Calculated properties

Si (silicon) (#227), ordered alloy with Sn on 1 of 8 Si sites, neutral Si7Sn cell of symmetry P-43m, in tension along [111], other stresses relaxed by r2SCAN meta-GGA → stored elastic energy at 1% elongation 1.1 meV/atom, stored elastic energy at 2.5% elongation 7.0 meV/atom, stored elastic energy at 5% elongation 27.3 meV/atom, stored elastic energy at 7.5% elongation 59.4 meV/atom, stored elastic energy at 10% elongation 101.6 meV/atom, stored elastic energy at 12.5% elongation 152.0 meV/atom
Ge (Fd-3m), in biaxial tension in (111), equal strains in the plane, free along its normal by r2SCAN meta-GGA → E_strain at 12% biaxial strain 258.1 meV/atom, E_strain at 14% biaxial strain 331.6 meV/atom, E_strain at 16% biaxial strain 409.3 meV/atom, E_strain at 18% biaxial strain 489.9 meV/atom, E_strain at 20% biaxial strain 571.7 meV/atom, E_strain at 22% biaxial strain 653.6 meV/atom
GaN (gallium nitride) (#186), wurtzite structure, in shear on (11-20) along [0001], other stresses relaxed by r2SCAN meta-GGA (remark: past the first instability in r2SCAN) → E_strain at shear strain γ = 35% 393.3 meV/atom, E_strain at shear strain γ = 36.8% 428.2 meV/atom, E_strain at shear strain γ = 38.5% 460.4 meV/atom, E_strain at shear strain γ = 39.4% 475.9 meV/atom
TaN (tantalum nitride) (#187), WC-type structure, in compression along [0001], other stresses relaxed by r2SCAN meta-GGA → elastic strain energy per atom under a compressive strain of 0.8% 1.8 meV/atom, elastic strain energy per atom under a compressive strain of 2% 11.4 meV/atom, elastic strain energy per atom under a compressive strain of 4% 47.2 meV/atom, elastic strain energy per atom under a compressive strain of 6% 110.4 meV/atom, elastic strain energy per atom under a compressive strain of 8% 204.6 meV/atom, elastic strain energy per atom under a compressive strain of 10% 333.5 meV/atom
W (Im-3m), in compression along [110], other stresses relaxed by r2SCAN meta-GGA → elastic strain energy per atom under a compressive strain of 11.2% 267.8 meV/atom, elastic strain energy per atom under a compressive strain of 12% 300.2 meV/atom, elastic strain energy per atom under a compressive strain of 12.5% 321.7 meV/atom, elastic strain energy per atom under a compressive strain of 13% 342.6 meV/atom, elastic strain energy per atom under a compressive strain of 14% 380.4 meV/atom
Mo (molybdenum) (#229), in tension along [100], other stresses relaxed by r2SCAN meta-GGA → stored elastic energy at 1% elongation 1.9 meV/atom, stored elastic energy at 2.5% elongation 11.8 meV/atom, stored elastic energy at 5% elongation 45.1 meV/atom, stored elastic energy at 7.5% elongation 96.0 meV/atom, stored elastic energy at 10% elongation 159.5 meV/atom, stored elastic energy at 12.5% elongation 230.3 meV/atom
LiTaO3 (lithium tantalate) (#161), LiNbO3-type structure, in tension along [0001], other stresses relaxed by r2SCAN meta-GGA (remark: past the first instability in r2SCAN) → stored elastic energy at 15% elongation 152.7 meV/atom, stored elastic energy at 17.5% elongation 199.0 meV/atom, stored elastic energy at 20% elongation 247.3 meV/atom, stored elastic energy at 22.5% elongation 296.1 meV/atom, stored elastic energy at 25% elongation 344.3 meV/atom, stored elastic energy at 27.5% elongation 391.5 meV/atom
Al2O3 (alumina) (#167), corundum-type structure, in biaxial tension in (11-20), equal strains in the plane, free along its normal by r2SCAN meta-GGA (remark: past the first instability in r2SCAN) → E_strain at 10% biaxial strain 218.7 meV/atom, E_strain at 12% biaxial strain 292.2 meV/atom, E_strain at 14% biaxial strain 365.9 meV/atom, E_strain at 16% biaxial strain 436.6 meV/atom
GaAs (gallium arsenide) (#216), in biaxial tension in (100), equal strains in the plane, free along its normal by r2SCAN meta-GGA → E_strain at 22% biaxial strain 491.1 meV/atom, E_strain at 22.5% biaxial strain 505.8 meV/atom, E_strain at 23% biaxial strain 519.4 meV/atom
TiN (titanium nitride) (#225), in tension along [111], other stresses relaxed by r2SCAN meta-GGA (remark: past the first instability in r2SCAN) → stored elastic energy at 17.5% elongation 363.0 meV/atom, stored elastic energy at 20% elongation 464.6 meV/atom, stored elastic energy at 22.5% elongation 575.8 meV/atom, stored elastic energy at 25% elongation 695.7 meV/atom, stored elastic energy at 27.5% elongation 823.3 meV/atom, stored elastic energy at 30% elongation 957.8 meV/atom
Al (Fm-3m), in compression along [110], other stresses relaxed by r2SCAN meta-GGA (remark: past the first instability in r2SCAN) → elastic strain energy per atom under a compressive strain of 25% 1194.2 meV/atom
SiC (P63mc), 4H polytype, in biaxial tension in (11-20), equal strains in the plane, free along its normal by r2SCAN meta-GGA → E_strain at 12% biaxial strain 427.9 meV/atom, E_strain at 14% biaxial strain 555.2 meV/atom, E_strain at 16% biaxial strain 689.4 meV/atom, E_strain at 18% biaxial strain 826.8 meV/atom, E_strain at 20% biaxial strain 963.9 meV/atom